Q: What does RPBE on r²SCAN geometries give for vacancy-assisted tantalum migration in molybdenum phosphide (MoP) (P-6m2) (Mo-site substitutional–vacancy pair, vacancy also on the Mo site) (remark: not checked against measurements; a structure wasn't relaxed in its final electronic state; activation energies built on it missed their lab check)?
A: The in-plane migration barrier, (001) plane is 3.95 eV, the upper bound on the 3D migration barrier is 5.50 eV and the energy of the highest solute–vacancy exchange transition state above the lowest-energy solute–vacancy pair is 3.90 eV.

Task: estimate the r²SCAN+rVV10 result for a free-standing (101) slab of polar orthorhombic (Pca21) ZrO$_{2}$ with 8 cation layers (polar axis ∥ c, H$_{2}$O adsorbed on both sides (4 per side per 37 Å² cell), the positive side losing 1 H⁺ per cell to the negative side) (remark: not checked against measurements; some molecules are loosely bound and turn easily; sensitive to the arrangement of H).
Answer: E$_{vac}$(P+ face) − E$_{vac}$(P− face) 1.16 eV

Task: estimate the r²SCAN with semicore states result for an O atom (bonded to 1 Ga and 2 Zn at 1.83 to 1.98 Å) (the lower in coupling of 2 such) in a-GaZnO (Ga:Zn = 1:5) (defect-free, melt-quenched sample 5) (remark: such values missed their lab check; a learned potential made the glass).
Answer: ¹⁷O QCC (C_Q) -4.94 MHz

Q: What does harmonic transition-state theory on r²SCAN+rVV10//rev-vdW-DF2 give for the reaction Hf(HCl)Cp2(NH)Cl* → HfCp2(NH)Cl* + HCl* on Hf/N-terminated HfN(100) (remark: the same calculation in rev-vdW-DF2 missed its lab check on barriers; an adsorbate's ring lies on the surface, and has nearly left its metal; the barrier may be far too high, as the path may not begin at the reactant's lowest pose; a reactant or product has no intact minimum)?
A: The log10 of the forward rate coefficient in s⁻¹ at 200 °C is -9.4, the log10 of the forward rate coefficient in s⁻¹ at 300 °C is -5.4 and the log10 of the forward rate coefficient in s⁻¹ at 400 °C is -2.5.

Q: What does r²SCAN+rVV10 give for the etch step (*Si)3SiBr + HF(g) → (*Si)2SiBrF + *SiH (HF breaking the Si-Si back bond) on Si(111), with one Br on each top Si atom (1.15 nm² cell) (remark: its k-points omit Γ, so the gap may be too wide)?
A: The vacuum-aligned HOMO level of the starting slab is -5.68 eV and the E$_{LUMO}$ (slab, before reaction, vs. vacuum) is -4.40 eV.

Q: What does rev-vdW-DF2 give for solid Fe(C9H11O)(C5H5) (C9H11O has SMILES CCCC([O-])=C1C=CC=C1) (P212121 molecular crystal, primitive cell of 4 formula units) (remark: this method missed its lab check on differences between like compounds; melting and decomposition are ignored; this method overstates metal-organics' vapor pressures, on average over tenfold; this functional's sublimation energies depend on the pseudopotentials)?
A: The log10 of the vapor pressure in Pa at 25 °C is -2.5, the log10 of the vapor pressure in Pa at 75 °C is 0.2, the log10 of the vapor pressure in Pa at 125 °C is 2.3, the log10 of the vapor pressure in Pa at 175 °C is 3.9 and the T$_{sub}$(P$_{vap}$ = 1 Torr) is 394 K.

Task: estimate the optB88-vdW//rev-vdW-DF2 result for the reaction SiH3N(CH3)2* → N(CH3)2* + SiH3* on Si-terminated tetragonal WSi2(112) precovered with 4.0 N(CH3)2 per nm² (supercell area of 1.24 nm²) (remark: the same calculation in rev-vdW-DF2 missed its lab check on clean surfaces' barriers; only an estimate, as no saddle converged).
Answer: activation barrier relative to the adsorbed reactant 1.84 eV and energy of the activated complex relative to the reactant in the gas phase 1.32 eV

Task: estimate the r²SCAN on HSE06 geometries result for the complex formed by a sulfur-for-carbon substitution and a vanadium-for-silicon substitution in 4H-silicon carbide (4H polytype, charge +2, spin 1/2, on the quasi-cubic site of C and the quasi-cubic site of Si, about Cs symmetry, nucleus: S with 3 Si at 2.19 to 2.20 Å and 1 V at 2.38 Å, part of the defect, 2.38 Å from the atom with the most spin) (remark: the isotropic part lacks core polarization).
Answer: ³³S Fermi contact hyperfine coupling -7.49 MHz and b(³³S) [A∥ = a + 2b] -0.36 MHz

Q: What does HSE06 on r²SCAN+rVV10 geometries give for an antipolar o-Hf$_{0.5}$Zr$_{0.5}$O$_{2}$ (100) film (Pbca, freestanding, 6 cation layers thick) (hkl for a 10.0 × 5.2 × 5.1 Å cell, Hf/Zr planes alternating, 1 × (O → 2 Cl) per face per 27 Å²) (remark: not checked against measurements; the k-mesh can miss a band edge)?
A: The mean ionization potential (IP) of the top and bottom surfaces is 8.39 eV, the electron affinity χ (two-surface average) is 4.04 eV and the calculated band gap E$_{g}$ (counting any surface states) is 4.34 eV.

Task: estimate the PBEsol at r²SCAN's lattice result for N on Te's site next to a vacancy of Te in ZnTe (F-43m) (charge +1, Cs symmetry) (remark: the structure may be metastable in r2SCAN; further local modes may be missing).
Answer: mean N–Zn distance over 4 neighbors of the defect N atom in a 64-site cell with one k-point 1.977 angstrom

Task: estimate the r²SCAN (VASP) result for substitutional W solute on the Al site at a coherent (111) twin boundary in scandium trialuminide (Al$_{3}$Sc) (Pm-3m) (mirror-type twin boundary).
Answer: relaxation volume far from the fault 2.6 Å^3

Task: estimate the r2SCAN meta-GGA result for the hydrogen–oxygen complex (H$_{\mathrm{i}}$–O$_{\mathrm{i}}$) in β-gallium(III) oxide (C2/m) (total spin moment of 0 μB in the +1 charge state and 1 μB in the 0 charge state) (remark: a lower electronic state was found; one charge is never the lowest (negative U); one vibration describes it poorly; the host also self-traps holes; such barriers missed their lab check, and real ones can be far lower).
Answer: classical thermal barrier for hole capture from the 1D configuration-coordinate model, starting charge state 0 0.06 eV

Task: estimate the HSE06 hybrid DFT result for the lanthanum–lanthanum complex (La$_{\mathrm{Hf}}$–La$_{\mathrm{Hf}}$) in ferroelectric orthorhombic hafnia (charge -1, spin 1/2, about C1 symmetry, nucleus: Hf with 7 O at 2.10 to 2.15 Å, 2.13 Å from the atom with the most spin) (remark: this charge is never the stable one; the defect's images may have set the spin's place; the electron may be partly the host's own; the isotropic part lacks core polarization).
Answer: smallest-magnitude principal value of the ¹⁷⁷Hf hyperfine tensor -14.5 MHz, ¹⁷⁷Hf A-tensor eigenvalue of intermediate magnitude -14.7 MHz and hafnium-177 hyperfine interaction tensor eigenvalue farthest from zero -16.1 MHz

Task: estimate the optB88-vdW//rev-vdW-DF2 result for CH$_{3}$N(CH$_{3}$)CH$_{2}$CHN(CH$_{3}$)CH$_{3}$* dissociation to CH$_{3}$N(CH$_{3}$)CH$_{2}$CH* and N(CH$_{3}$)$_{2}$* on the mixed Ni/Si termination of NiSi(010) (b < a < c setting) (remark: not checked against measurements).
Answer: ΔE of reaction with adsorbates at infinite separation -0.82 eV

Q: What does r2SCAN meta-GGA give for a Zn atom (bonded to 4 O; 3.07 Å from the defect) at an O vacancy holding one H (charge -1; as H on metal; the missing O was bonded to 1 In and 3 Zn; nearest metals Zn at 1.9 Å, Zn at 2.0 Å, Zn at 2.1 Å, In at 2.2 Å and Zn at 3.1 Å) in a-InZnO (In:Zn = 1:3) (remark: such values missed their lab check; a learned potential made the glass; it may ionize in a larger cell; metals trap two of the electrons, and in HSE06 such forms are almost never as stable as charge +1)?
A: The zinc-67 quadrupolar coupling C_Q is 10.9 MHz and the quadrupolar asymmetry parameter η$_{Q}$ is 0.86.

Task: estimate the TASK on r²SCAN geometries result for Mn-doped 4H-SiC (P6₃mc, 1.56% of Si sites substituted, 7.6×10²⁰ cm⁻³) (uncharged dopants in a regular array, each on a quasi-cubic site next to 4 carbon atoms, r2SCAN lattice as before doping, 3m symmetry at the dopant, SOC ignored) (remark: not checked against measurements; another form is close in energy, and other methods may prefer it).
Answer: calculated mean energy of the second-lowest spin-majority Mn d level within the gap, measured from the valence-band maximum 1.45 eV, calculated bottom of the second-lowest majority-spin Mn d level in the gap (above the valence band edge) 1.36 eV, calculated top of the second-lowest majority-spin Mn d level in the gap (above the valence band edge) 1.53 eV, occupancy of the second-lowest-lying majority-spin Mn d gap state 0.0 % and share on Mn of the second-lowest majority-spin Mn d level in the gap 48 %

Q: What does r2SCAN meta-GGA give for Ge at the Σ5 (310)[001] symmetric tilt grain boundary in fcc Ir (substituting for Ir 0.6 Å from the boundary plane, one solute atom per 0.94 nm²) (remark: this method missed its lab check)?
A: The impurity segregation energy with respect to the substitutional position in bulk Ir (negative = attractive) is -0.80 eV.

Task: estimate the r²SCAN+rVV10 result for the band of the bend of OH bonded to Si (mixed with the Si-O stretch of OH bonded to Si; motion of the slab's own bonds; the higher in wavenumber of 2 such; 3 modes per cell) at the reacting site before the step O-SiMe3* + Si2Cl6 → O-Si(SiCl3)Cl2* + SiMe3Cl (earlier: SiMe3(NMe2) binds at O-H and loses NMe2 as HNMe2; SiCl3 = trichlorosilyl) on (101) surface of α-cristobalite SiO$_{2}$ with 4.9 Q³ silanols/nm² (1.6 nm² surface cell) (remark: not checked against measurements).
Answer: IR intensity per cell with the field normal to the surface 21 km/mol

Task: estimate the r²SCAN with a full core hole result for the mean spectrum of 8 random O atoms in amorphous In-Ga-Zn oxide (In:Ga:Zn = 1:1:2) (defect-free, quenched sample 7, 1 eV broadening, energy scale calibrated to ZnO's measured peak) (remark: not checked against measurements; a learned potential made the glass).
Answer: oxygen K-edge photoabsorption cross section at peak 1 of 2 1.01 Mb and X-ray absorption cross-section σ at the 2nd of 2 O K-edge peaks 0.83 Mb

Q: What does PBEsol on HSE06 geometries give for interstitial H (charge +1; 2.1 Å into the amorphous In2O3 from the interface; nearest its centre are H at 0.0 Å, O at 1.0 Å and O at 2.0 Å) in a stack of a-HfO$_{2}$/a-In$_{2}$O$_{3}$ stack (remark: atoms' shifts narrowly missed their lab check; one small model of the interface)?
A: The change in initial-state O 1s binding energy caused by the defect at one atom 1.0 Å from its centre is 0.87 eV, the change in initial-state O 1s binding energy caused by the defect at one atom 2.0 Å from its centre is 0.03 eV, the change in initial-state In 3d binding energy caused by the defect at one atom 2.6 Å from its centre is 0.14 eV, the defect-induced initial-state In 3d binding-energy shift for one atom 2.7 Å from the defect center (lower-valued of 2 site types at that distance) is 0.26 eV, the defect-induced In 3d BE shift without final-state effects (one atom 2.7 Å from the defect center, higher signed value of the 2 site types there) is 0.38 eV and the change in initial-state O 1s binding energy caused by the defect at one atom 2.7 Å from its centre is 0.11 eV.

Task: estimate the r²SCAN+rVV10 result for a surface Ti atom (bonded to 8 Si, and to I of the adsorbate; level with the adsorbate-free surface's top heavy atom; one of 4 alike) beside reacted SiI4 (split into Si (on Si and Ti) and 4 × I (on Ti)) on bare (001) surface of C54-TiSi$_{2}$ (adsorbate coverage of 0.64 per nm²) (remark: the thin slab distorts; the surface is metastable, as it has a lower form; other products may be lower).
Answer: smallest bonded Ti–Si distance 2.62 angstrom, distance from Ti to its farthest bonded Si neighbor 2.85 angstrom and length of the Ti-I bond to the adsorbed species 2.63 angstrom

Task: estimate the r²SCAN+rVV10//rev-vdW-DF2 result for HI adsorbed on Ru(0001) precovered with 1.9 (Cp) per nm² (1.59 nm² cell) (remark: the same calculation in rev-vdW-DF2 missed its lab check on clean surfaces; an adsorbed state may be short-lived; the clean surface's cell may differ in width).
Answer: weakening of adsorption relative to the clean surface (positive if weaker) 0.06 eV

Q: What does r²SCAN+rVV10 give for one Hf atom on free-standing monolayer h-BN with a four-atom hole (one N and its three neighbours) whose 6 rim atoms are replaced by O (where it lands)?
A: The q$_{Bader}$(Hf) is 1.10 e, the Hirshfeld spin population of Hf, N↑ − N↓ is 0.01 Bohr magnetons, the total spin moment of the cell is 0.0 Bohr magnetons, the shortest Hf-O distance is 2.14 angstrom and the shortest Hf-B distance is 2.22 angstrom.

Task: estimate the ωB97X-D3(BJ) result for the saddle point on the gas-phase silylation path Zr(N(CH$_{3}$)$_{2}$)4 + SiH$_{4}$ → Zr(N(CH$_{3}$)$_{2}$)3(SiH$_{3}$) + HN(CH$_{3}$)$_{2}$ (via the spin-singlet route).
Answer: Zr-N distance (breaking bond) 2.20 angstrom, Mayer bond order of the breaking Zr–N bond 0.50, H-Si distance (breaking bond) 1.85 angstrom, Mayer bond order of the breaking H–Si bond 0.53, incipient Zr–Si bond distance 3.04 angstrom and Mayer bond order (MBO) of the Zr–Si bond being formed 0.40